Computed values

Sr8ScAl3Ru4O24 (Pm-3m, #221) by r2SCAN, by a search for non-collinear orders -> net moment with spins free to turn 0.27 μB per formula unit
(311)-oriented rock-salt CrN surface by r2SCAN -> surface energy 2.76 J/m²
AlGe5 (Cmcm, #63), nonmagnetic calculation by r2SCAN -> density 4.91 g/cm³, cohesive energy 3.82 eV/atom, states at Fermi level 0.076 per eV per atom
TiSi3 (P21/m, #11) by r2SCAN -> formation energy -0.34 eV per atom
CuSn2Bi3 (P-3m1, #164) by r2SCAN+rVV10 -> net magnetic moment 0.00 μB per atom
Rb3Hg2Cl7 (I4/mmm, #139) by HSEsol -> calculated least direct gap 3.04 eV, calculated band gap with spin-orbit coupling 1.50 eV, density 4.16 g/cm³, energy above competing phases 23 meV/atom
α-MnO2, transition: Néel by r2SCAN fit to orders -> mean-field Néel temperature by the fit to orders 184 K, Curie-Weiss temperature by the fit to orders -162 K, magnon bandwidth by the fit to orders 34 meV, magnon speed by the fit to orders 6.3 km/s [experimental value: MnO2 (phase not stated): Curie-Weiss temperature = -480 K]
beta-Ca2SiO4 (P21/c, #14) by r2SCAN -> density 3.33 g/cm³, energy above competing phases 14 meV/atom, cohesive energy 6.20 eV/atom [experimental value: density = 3.38 g/cm³ (β (larnite))]
Pa3C4 (I-43d), (100) surface by r2SCAN -> surface energy 0.89 J/m²
V3W2C3 (I4/mmm), (110) surface by PBEsol -> work function 4.44 eV
Zn3CoTaN4 (P-1) by r2SCAN -> formation energy -0.27 eV per atom
LaVAl2 (C2/m, #12) by r2SCAN -> largest atomic moment 2.09 μB, magnetisation 0.03 T, size of the spin polarisation at Fermi level 8 %
MoBr2 (P21/c) by r2SCAN+U+rVV10 -> net magnetic moment 1.33 μB per atom
CaCrO2 (P4/mmm, #123) by the RPA on the spins' coupling (on r2SCAN+U's orbitals) -> lead of parallel spins by the RPA -359 meV per magnetic atom
Er(OH)Se (Pnma) by r2SCAN+rVV10 (remark: 4f levels left out) -> calculated least direct gap 2.95 eV
SnMo2O7 (C2/c, #15) by r2SCAN+rVV10 -> density 6.02 g/cm³, energy above competing phases 33 meV/atom, cohesive energy 5.59 eV/atom, states at Fermi level 0.31 per eV per atom
Na2Se2O7 (C2/c) by HSE06 -> volume 16.2 Å³ per atom
KRuO3 (R-3) by r2SCAN -> density 4.29 g/cm³, energy above competing phases 31 meV/atom, cohesive energy 4.53 eV/atom
Y2MnNiSi2 (P21/m) by r2SCAN -> formation energy -0.74 eV per atom
MgScV2MoN5 (P63mc, #186) by PBEsol -> shear modulus 158 GPa, Young's modulus 396 GPa
YTiN (P63/mmc, #194) by r2SCAN (remark: the magnetic order is undecided) -> largest atomic moment 0.38 μB, magnetisation 0.12 T, size of the spin polarisation at Fermi level 8 %, lead of parallel spins over the best other order 0.0 meV per magnetic atom
Co2As2O5 (P-1, #2) by PBEsol+DMFT at 600 K -> magnetic ions' share of the states at the poorer edge of the gap by DMFT, taken as 0 if there is no gap or a wide band sets it 8 %
LiMn2CuAs2 (P-4m2, #115) by r2SCAN -> largest atomic moment 3.98 μB, magnetisation 0.00 T, lead of parallel spins over the best other order -402.9 meV per magnetic atom
TaZn (R-3m, #166) by r2SCAN -> density 13.21 g/cm³, energy above competing phases -1 meV/atom, cohesive energy 4.86 eV/atom, states at Fermi level 0.38 per eV per atom